Compound & Space group & Method & ∂E_g/∂p [meV/GPa] & Computed V(dE_g/dV) [eV] & Bulk modulus [GPa] \\
\hline
ZrSe3 & Cmcm & r2SCAN+rVV10 & -138 & 4.51 & 32.7 \\